Calculated properties

compound	space group	system	functional	remark	ΔE_sub [eV]
zinc-blende BeSe	F-43m	C substituting for Be, 1 in 27	DFT-r2SCAN	-	6.71
HgTe (mercury telluride)	P3221, no. 154	vanadium incorporated on the Hg sublattice, 1 in every 12 substituted	DFT-HSE06	doubtful: it includes the strain energy of another functional's geometry	-0.92
Sc3P2 (scandium phosphide)	Pnma, no. 62	Sb incorporated on the P sublattice (7-fold site), 1 in every 16 substituted	DFT-HSE06	doubtful: it includes the strain energy of another functional's geometry	1.77
CaTl2O4	Cmcm	Mg substituting for Ca, 1 in 6	rev-vdW-DF2	doubtful: it includes the strain energy of another functional's geometry	1.94
Hf3ZrS5Se3	P3m1	V substituting for Hf (site 2 of 3), 1 in 9	DFT-PBEsol	doubtful: it includes the strain energy of another functional's geometry	2.76
LaGe2TaO8	I-4, no. 82	In incorporated on the Ge sublattice (site 1 of 2), 1 in every 4 substituted	DFT-r2SCAN	-	1.11
MgGa2SnAs4 (magnesium gallium tin arsenide)	I-42m, no. 121	Al incorporated on the Ga sublattice, 1 in every 8 substituted	AM05	doubtful: it includes the strain energy of another functional's geometry	-0.18
Hf6Zr2N (hafnium zirconium nitride)	Fm-3m, no. 225	W incorporated on the Hf sublattice, 1 in every 24 substituted	PET-OMat-S (machine-learned potential)	-	1.08
Nb6MnRh	Pm-3	Au substituting for Rh, 1 in 4	DFT-PBEsol	-	0.54
intermetallic UCoGa5	P4/mmm, no. 123	Ni incorporated on the Co sublattice, 1 in every 4 substituted	PET-OMat-S (machine-learned potential)	-	-0.11
Nb6SnSe8	P-3	S substituting for Se (6-fold site), 1 in 16	BEEF-vdW	doubtful: it includes the strain energy of another functional's geometry	-0.60
HfZrAsP	P63mc, no. 186	Ti incorporated on the Zr sublattice, 1 in every 8 substituted	PET-OMAD-S (machine-learned potential)	-	0.61
Ca2RuIr3Si4 (calcium ruthenium iridium silicide)	P-4m2, no. 115	Sr incorporated on the Ca sublattice, 1 in every 8 substituted	r²SCAN+SOC	-	0.44
intermetallic La8PtPd5	I-4, no. 82	Li incorporated on the Pd sublattice (site 1 of 2), 1 in every 10 substituted	DFT-r2SCAN	-	2.28
A15 Ta3Au	-	Na incorporated on the Au sublattice, 1 in every 8 substituted	DFT-r2SCAN	-	3.93
Pt2Si (platinum silicide)	P31m, no. 157	Pb incorporated on the Si sublattice (site 1 of 2), 1 in every 9 substituted	DFT-PBEsol	-	3.41
intermetallic Sr2Ir3AuGa4	C222, no. 21	Al incorporated on the Ga sublattice (site 1 of 3), 1 in every 12 substituted	DFT-HSE06	doubtful: it includes the strain energy of another functional's geometry	-0.40
TaGe2	P3212	W substituting for Ta, 1 in 9	DFT-HSE06	-	1.27
A15 Nb3Al	-	Pb incorporated on the Al sublattice, 1 in every 8 substituted	OFR2	doubtful: it includes the strain energy of another functional's geometry	1.02
PbSe2	Pa-3	Bi substituting for Se, 1 in 16	DFT-r2SCAN	-	0.93
Pt3Al	P4/mbm	Ga substituting for Al, 1 in 8	DFT-r2SCAN	-	1.02
CuIn3P2S2	P-4m2, no. 115	Cl incorporated on the S sublattice, 1 in every 8 substituted	PET-OMat-S (machine-learned potential)	-	-0.15
MgBeSn2P4 (magnesium beryllium tin phosphide)	I-4, no. 82	In incorporated on the Mg sublattice, 1 in every 4 substituted	DFT-PBEsol	doubtful	1.14
Y2MnSe4 (yttrium manganese selenide)	I41/amd, no. 141	Ga incorporated on the Mn sublattice, 1 in every 4 substituted	DFT (LDA)	doubtful: it includes the strain energy of another functional's geometry	-0.23